Formula & Symmetry & System & Functional & Remark & Result & experiment \\
\hline
α-N & Pa$\bar{3}$ & pressure: 0.5 GPa & HSE06+D3 & doubtful: the pseudopotential, basis or grid may have caused an error & CBM effective mass 1.45 m0 & - \\
CuAgSn$_{6}$ & R$\bar{3}$ & - & PET-OMat-S (machine-learned potential) & without LO-TO splitting & highest optical phonon frequency at Γ 175 cm-1 & - \\
In$_{2}$BP$_{2}$As & Cm & - & N12-SX & - & calculated lowest direct band-gap energy E$_{dir}$ 1.051 eV & - \\
In$_{3}$GaAl$_{2}$Sb$_{6}$ & Cm & Cm-ordered, unlike-pair fraction 67% & DFT-PBEsol & - & atomic volume 31.7 Å³/atom & - \\
β-O & R$\bar{3}$m & (0001)-plane biaxial strain: +2% & TM & - & CBM effective mass 3.10 m0 & - \\
Pt6GeSi2 & Cmmm & - & DFT-r2SCAN & - & crystallographic density D$_{x}$ 15.11 g cm⁻³; mean nearest-neighbour distance 2.476 Å; cell parameter a 5.588 Å; b lattice parameter 16.78 Å; lattice constant c 6.092 Å & - \\
LiTaO$_{3}$ & Pnma & pressure: 3 GPa & DFT-HSE06 & - & calculated lowest direct band-gap energy E$_{dir}$ 4.350 eV & LiTaO3 (R3c) at ambient pressure: smallest direct gap 4.9 eV (298 K) \\
MgTaCo2 & Fm-3m & on the lattice of MgTaIr2 & DFT-HSE06 & - & density of electronic states g(E) within roughly 0.2 eV on either side of the Fermi level 0.476 states/eV per atom; spin polarization around the Fermi energy -14.52 %; largest local spin magnetic moment μ$_{spin}$ 1.835 μ_B & - \\
chalcopyrite AgAlS$_{2}$ & - & - & PBEsol+D3(BJ) & doubtful & harmonic mean of the directional hole effective masses 1.187 m0 & - \\
KLaTi$_{2}$O$_{6}$ & C2/m & - & DFT-r2SCAN & doubtful & harmonic mean of the directional hole effective masses 1.481 m0 & - \\
Rh5Ni & Cmmm & - & DFT-r2SCAN & - & B$_{0}$ 270 GPa & - \\
Ga$_{5}$AlP$_{2}$As$_{4}$ & Pmm2 & sheared by +3.6% between the [010] and [001] axes & PET-MAD-S 1.6 (machine-learned potential) & - & energy relative to the unstrained structure 5.230 meV/atom; shear stress 2.067 GPa & - \\
V$_{5}$Ge & Cmmm & (100)-plane biaxial strain: +0.75% & mBEEF & - & density of electronic states g(E) within roughly 0.2 eV on either side of the Fermi level 0.882 states/eV per atom & - \\
Pd$_{2}$Ge & P6$_{3}$/mmc & - & DFT-r2SCAN & - & enthalpy of formation -0.37 eV/atom & - \\
CdGaSbSe & R3m & - & DFT-r2SCAN & - & atomic volume 28.9 Å³/atom & - \\
CuAg$_{3}$Mo$_{2}$Te$_{8}$ & F222 & (010)-plane biaxial strain: +2% & rev-vdW-DF2 & doubtful: the gap is so narrow that the bands may be crossed or inverted & calculated band gap E$_{g}$ 0.06 eV & - \\
ZrAuSn & Pnma & - & PET-OMAD-S (machine-learned potential) & - & enthalpy of formation -0.53 eV/atom & - \\
Ca$_{2}$Ti$_{2}$As$_{2}$OCl$_{2}$ & I4/mmm & (001)-plane biaxial strain: +1.5% & DFT-PBEsol & - & cell parameter a 4.189 Å; lattice constant c 19.41 Å; crystallographic density D$_{x}$ 4.024 g cm⁻³; mean nearest-neighbour distance 2.511 Å; minimum first-shell distance around As 2.720 Å; longest center-to-vertex distance in the As coordination polyhedron 2.720 Å & - \\
CoAsO$_{4}$ & C2/m & - & DFT-HSE06 & - & calculated lowest direct band-gap energy E$_{dir}$ 4.463 eV & - \\
GeBiSbTe4 & - & sheet & DFT-HSE06 & doubtful & CBM depth below vacuum 4.80 eV & - \\
anorpiment (As$_{2}$S$_{3}$) & P$\bar{1}$ & - & HSE06+D3(BJ) & - & calculated lowest direct band-gap energy E$_{dir}$ 2.924 eV; harmonic mean of the directional hole effective masses 1.263 m0; median photon energy of the optical transitions 6.103 eV & As2S3 (phase not stated): smallest direct gap 2.9 eV (single crystal, optical absorption and reflectivity) \\
SbAsTe$_{3}$ & C2/m & - & r2SCAN+D3(BJ) & - & B$_{0}$ 31 GPa & - \\
AlO$_{2}$ & P$\bar{1}$ & - & r2SCAN+D3(BJ) & - & B$_{0}$ 57 GPa & - \\
Ti5Nb4Al & P4/mmm & - & v2-sregTM & - & density of electronic states g(E) within roughly 0.2 eV on either side of the Fermi level 1.696 states/eV per atom & - \\